r2SCAN+rVV10 predicts that Pb3SnTe4 in Pm-3m has a mass density of 7.72 g/cm³, an energy relative to the most stable decomposition products of 5 meV per atom and a cohesive energy of 3.28 eV atom⁻¹.
r2SCAN meta-GGA predicts that Sc2TeS2 in Immm has a magnetic moment of 0.00 μ_B/atom.
r2SCAN+U gives Cu2NiSiO5 in C2/m a shear modulus of 50 GPa and an E of 132 GPa.
the Boltzmann equation for a metal (on r2SCAN's electron-phonon coupling, with PBEsol's spin-orbit correction) gives Th2PbC in R-3m a conduction-electron mean free path at room temperature calculated with r2SCAN plus any correction for spin-orbit interaction of 3.1 nm, an intrinsic (phonon-limited) resistivity ρ at room temperature of 56.89 micro-ohm cm, a r2SCAN square-wire resistivity ρ (w = 8 nm, T = 300 K, any SOC correction included) of 52.6 micro-ohm cm, a Drude momentum relaxation time of electrons at room temperature in r2SCAN, with any spin-orbit coupling correction included of 5.0 fs, a r2SCAN electrical resistivity anisotropy ratio (max/min, including any SOC correction) of 4.55 and a phonon-limited resistivity at room temperature along the most conductive direction (r2SCAN, with any spin-orbit correction) of 42.10 micro-ohm cm.
r2SCAN+U gives Ag2MgO4 in I41/amd a heat of formation of -0.88 eV atom⁻¹.
PBEsol+U, on the structure from r2SCAN+rVV10 gives Tl2MnSnTe4 in I-42m a high-frequency dielectric constant ε∞ of 13.88.
r2SCAN meta-GGA predicts that the (112) surface of Zr2CuSi2 in C2/m has a surface energy σ of 1.91 J/m2.
r2SCAN, from the optical spectrum gives La4IrSe3 in Cmmm a Drude plasma energy ħω_p of 2.39 eV.
HSE06 hybrid DFT predicts that AlSnO3 in P-31m has a calculated minimum direct band gap of 3.47 eV.
r2SCAN+U gives CuAs2O6 in C2/c a mass density of 5.74 g/cm³.
r2SCAN+rVV10 gives BaLa2PdO5 in P4/mbm a heat of formation of -2.96 eV atom⁻¹.
r2SCAN meta-GGA gives a (1 1 0)-oriented surface of La2Sn2O7 in Fd-3m a surface energy σ of 1.24 J/m2.
r2SCAN meta-GGA predicts that a (1 1 0)-oriented surface of SrGa2Al2 in I4/mmm has an E_vac − EF of 3.71 eV.
r2SCAN+U gives the (111) surface of Bi25FeO40 in P23 a surface energy σ of 0.55 J/m2.
r2SCAN meta-GGA predicts that a (3 3 1)-oriented surface of Zn in Fm-3m has an E_vac − EF of 4.28 eV. In the lab, Zn (P63/mmc) shows a work function of 4.31 eV (293 K, photoelectric threshold).
r2SCAN meta-GGA gives a (0 1 0)-oriented surface of Sr2Ni5Zn5 in Cmmm (NSP calculation) a surface energy σ of 1.18 J/m2.
the Bethe-Salpeter equation for an X-ray absorption spectrum (on r2SCAN's bands) predicts that La3SbN2 in Pmmn has a BSE-calculated cross-section σ at the first peak of the nitrogen K-edge NEXAFS spectrum of 2.23 Mb.
the Bethe-Salpeter equation (on r2SCAN's bands) predicts that Sr3Ga4O9 in P-1 has a BSE binding energy of the lowest singlet exciton of 0.534 eV, a f_osc (first bright exciton, optimal polarization) of 1.2 per nm³, a total oscillator strength of the lowest bright exciton of 0.39 per nm³, a splitting between the lowest singlet and the first non-dark singlet of 0.000 meV and an energy offset ΔE of the lowest optically bright exciton from the lowest singlet state of 0.000 meV.
r2SCAN meta-GGA predicts that a (1 1 0)-oriented surface of WReCoB2 in Imm2 (NSP calculation) has a surface energy σ of 3.22 J/m2.
G0W0@r2SCAN, with spin-orbit coupling where it matters, averaged at 300 K, over all directions gives CaGa2P2 in P63/mmc a ⟨mh*⟩ (G₀W₀) of 0.213 m₀.
r2SCAN+rVV10 predicts that BaCaMgBi2 in Cmc21 has a shear modulus of 23 GPa and an E of 56 GPa.
r2SCAN, for the best-conducting or the mean polarisation predicts that PrCu2Sn2 in P4/nmm (wavelength: 500, thickness: 10) (remark: above a zero of ε1 at 1.56 eV that is too damped to count) has a lowest plasmon resonance energy (max-conductivity or avg. polarization) of 13.30 eV.
r2SCAN, of the electrons alone, at long wavelengths gives ordered Ga0.75Al0.25P in I-42m an optical birefringence of 0.001 and a n of 2.965.
r2SCAN+U with independent particles and r2SCAN+U's gap, where absorption reaches 1 per μm predicts that SrCo2(PO4)2 in P-3 (gap: own, wavelength: 589, thickness: 500) (remark: by direct transitions alone, 0.08 eV above the indirect gap) has an optical absorption edge taken at α = 1 μm⁻¹ of 4.12 eV.
Meep, on r2SCAN with the gap of HSE06 gives KNa2BN2 in I4/mmm a flat-lens zone efficiency η under 532 nm illumination of 16.3 %.
phonons alone in r2SCAN, at 300 K predicts that Ti3RhC2 in P63/mmc has a conduction-electron mean free path at room temperature calculated with r2SCAN plus any correction for spin-orbit interaction of 10.1 nm and a resistivity due to phonon scattering at room temperature, calculated with the r2SCAN functional and any correction for spin-orbit interaction of 17.34 micro-ohm cm.
r2SCAN meta-GGA gives SrCoSi in P4/nmm an atomic volume of 22.9 Å3/atom.
r2SCAN meta-GGA predicts that Pd3Se8 in R-3 has a mean interband contribution to Im ε between 800 and 2500 nm of 21.0, a spectrally averaged (700–1350 nm) volume-normalised absorption of a small nanosphere in water of 9.1 μm² per μm³ and a spectrally averaged (400–700 nm) volume-normalised absorption of a small nanosphere in water of 18.5 μm² per μm³.
r2SCAN meta-GGA predicts that Tm3Ni3Al in Cmcm has a heat of formation of -0.55 eV atom⁻¹.
r2SCAN meta-GGA gives Na2CdGeO4 in I-4 a magnetic moment of 0.00 μ_B/atom.
r2SCAN+U with the gap of HSE06, with independent particles gives GaVO4 in C2/m an extinction coefficient κ of the film at a wavelength of 248 nm of 0.42 and an optical constant n of the film at a wavelength of 248 nm of 2.88.
r2SCAN meta-GGA gives a (1 1 2)-oriented surface of NbNiSi in Pnma (NSP calculation) an E_vac − EF of 4.59 eV.